First-principles data

S substituting for Si at the Σ3 (111)[1-10] symmetric tilt boundary in fluorite NiSi₂, 1 solute atom per 0.88 nm² / DFT-PBEsol (remark: not checked against measurements) / segregation energy at the most stable site, relative to a substitutional site in bulk NiSi₂ (negative = favorable segregation): -1.40 eV